Computed values

Formula, System, Method, Remark, Quadrupole coupling C_Q of ⁶⁷Zn [MHz], Field-gradient asymmetry η
low-density amorphous InGaZnO4 (5.24 g/cm³), "Zn atom (bonded to 5 O; to 4 O without the defect; 2.65 Å from the defect) at interstitial H (charge -1; as a hydroxyl; nearest metals Zn at 2.7 Å, In at 2.7 Å, Ga at 3.0 Å, Ga at 3.1 Å and In at 3.2 Å)", r2SCAN, "such values missed their lab check; a learned potential made the glass; metals trap two of the electrons, and in HSE06 such forms are almost never as stable as charge +1; includes a lasting rearrangement of the glass", 26.5, 0.64